DFT results

Co(PF<sub>3</sub>)<sub>3</sub>* fragmentation step giving Co(PF<sub>3</sub>)<sub>2</sub>* + PF<sub>3</sub>* on a CoAl(110) slab with an Al/Co mixed termination by harmonic transition-state theory on r2SCAN+rVV10//rev-vdW-DF2 (remark: the same calculation in rev-vdW-DF2 missed its lab check on barriers; the program warned about an electronic state; the barrier may be far too high, as the path may not begin at the reactant's lowest pose; only an estimate, as no saddle converged; the slab's lower magnetic state isn't used) => log10 of the rate constant of the forward reaction in s⁻¹ at 200 °C 8.1, log10 of the rate constant of the forward reaction in s⁻¹ at 300 °C 8.9, log10 of the rate constant of the forward reaction in s⁻¹ at 400 °C 9.4, base-10 logarithm of the per-site reverse rate constant in s⁻¹ at 300 °C and unit coverages 3.8